CsNa<sub>2</sub>Cu<sub>3</sub>As<sub>2</sub> (R-3m) by r2SCAN shifted to the HSE06 gap → refractive index at 589 nm (E ⊥ c) 4.86, RI at 589 nm (along c) 3.21
IrSbAs (P2<sub>1</sub>/c) by r2SCAN shifted to the HSE06 gap → RI at 589 nm (along b) 4.70, refractive index at 589 nm in a direction 39° from the a axis 4.93, principal refractive index at 589 nm (axis inclined 16° to c) 4.89
Na3Y3US8 (R-3m) by r2SCAN shifted to the HSE06 gap → refractive index at 589 nm (E ⊥ c) 2.24, RI at 589 nm (along c) 2.07
tin ditelluride (Ibam) by r2SCAN+rVV10 shifted to the HSE06 gap → refractive index along the a axis at 589 nm 3.55, RI at 589 nm (along b) 3.59, RI at 589 nm (along c) 3.86
Rb3Al2P3 (P21/m) by r2SCAN+rVV10 shifted to the HSE06 gap → 589 nm index of refraction with vibration direction approximately normal to (100) 2.55, principal refractive index at 589 nm (axis inclined 7° to c) 2.69, RI at 589 nm (along b) 2.75
FeVCl<sub>6</sub> (C2/c) by r2SCAN+U+rVV10 shifted to the HSE06 gap → principal refractive index at 589 nm (axis inclined 4° to c) 2.04, 589 nm index of refraction with vibration direction approximately normal to (100) 2.18, RI at 589 nm (along b) 2.19
Gd<sub>4</sub>CoCl<sub>5</sub> (C2/m) by r2SCAN+rVV10 shifted to the HSE06 gap → principal refractive index at 589 nm (16° from b) 2.38, 589 nm index of refraction with vibration direction approximately normal to (100) 2.73, principal refractive index at 589 nm (axis inclined 16° to c) 2.85
C<sub>12</sub>H<sub>16</sub>N<sub>6</sub>O<sub>6</sub> (P2<sub>1</sub>/c) by r2SCAN+rVV10 shifted to the HSE06 gap → principal refractive index at 589 nm (axis inclined 14° to c) 1.55, RI at 589 nm (along b) 1.86, refractive index at 589 nm in a direction 24° from the a axis 2.20
Cs<sub>2</sub>CeS<sub>2</sub>Br<sub>2</sub> (I4/mmm) by r2SCAN+rVV10 shifted to the HSE06 gap → refractive index at 589 nm (E ⊥ c) 2.28, RI at 589 nm (along c) 2.00
LiGdTe2 (R-3m) by r2SCAN+rVV10 shifted to the HSE06 gap → refractive index at 589 nm (E ⊥ c) 3.39, RI at 589 nm (along c) 3.11
TlLuP2S6 (P21) by r2SCAN shifted to the HSE06 gap → RI at 589 nm (along b) 2.54, refractive index at 589 nm in a direction 37° from the a axis 2.58, principal refractive index at 589 nm (axis inclined 41° to c) 2.62
LaGd(PO<sub>4</sub>)<sub>2</sub> (I-4m2) by r2SCAN shifted to the HSE06 gap → refractive index at 589 nm (E ⊥ c) 1.68, RI at 589 nm (along c) 1.75
V9S8 (P1) by r2SCAN shifted to the HSE06 gap → principal refractive index at 589 nm (axis inclined 9° to c) 3.82, refractive index at 589 nm in a direction 31° from the a axis 3.81, principal refractive index at 589 nm (40° from b) 3.90
Cs2Rb3IO6 (C2/m) by r2SCAN shifted to the HSE06 gap → 589 nm index of refraction with vibration direction approximately normal to (100) 1.75, RI at 589 nm (along b) 1.77, principal refractive index at 589 nm (axis inclined 6° to c) 1.78
Pb<sub>4</sub>InSb<sub>3</sub>O<sub>13</sub> (R3m) by r2SCAN shifted to the HSE06 gap → refractive index at 589 nm (E ⊥ c) 2.27, RI at 589 nm (along c) 2.29
Tl<sub>2</sub>GeCl<sub>4</sub> (I4/mmm) by r2SCAN+rVV10 shifted to the HSE06 gap → refractive index at 589 nm (E ⊥ c) 2.80, RI at 589 nm (along c) 2.36
BaMgHgF6 (Imma) by r2SCAN shifted to the HSE06 gap → refractive index along the a axis at 589 nm 1.59, RI at 589 nm (along b) 1.60, RI at 589 nm (along c) 1.58
HgGa<sub>4</sub>As<sub>4</sub>Se (R3m) by r2SCAN+rVV10 shifted to the HSE06 gap → refractive index at 589 nm (E ⊥ c) 3.71, RI at 589 nm (along c) 3.86
Cu(C2SO4F3)2·4H2O (P-1) by r2SCAN+rVV10 shifted to the HSE06 gap → principal refractive index at 589 nm (axis inclined 42° to c) 1.45, principal refractive index at 589 nm (axis inclined 50° to c) 1.52, refractive index at 589 nm in a direction 45° from the a axis 1.58
CsNaTe (P4/nmm) by r2SCAN+rVV10 shifted to the HSE06 gap → refractive index at 589 nm (E ⊥ c) 2.19, RI at 589 nm (along c) 2.20
ZnTe (R-3m) by r2SCAN+rVV10 shifted to the HSE06 gap → refractive index at 589 nm (E ⊥ c) 3.13, RI at 589 nm (along c) 2.95 [lab value: ZnTe (F-43m): refractive index = 2.71 (at 2060 nm, 298 K); ZnTe (zincblende, F-43m): refractive index = 3.06 (single crystal, at 589 nm, 298 K)]
CrV<sub>16</sub>O<sub>41</sub> (Pmm2) by r2SCAN+U+rVV10 shifted to the HSE06 gap → refractive index along the a axis at 589 nm 2.52, RI at 589 nm (along b) 2.33, RI at 589 nm (along c) 2.47
KLiNd<sub>2</sub>Mo<sub>4</sub>O<sub>16</sub> (C2/c) by r2SCAN shifted to the HSE06 gap → RI at 589 nm (along b) 2.07, principal refractive index at 589 nm (axis inclined 27° to c) 2.08, refractive index at 589 nm in a direction 30° from the a axis 2.11
BaNi<sub>2</sub>Sn<sub>2</sub>O<sub>7</sub> (I4/mmm) by r2SCAN+U shifted to the HSE06 gap → refractive index at 589 nm (E ⊥ c) 2.07, RI at 589 nm (along c) 2.06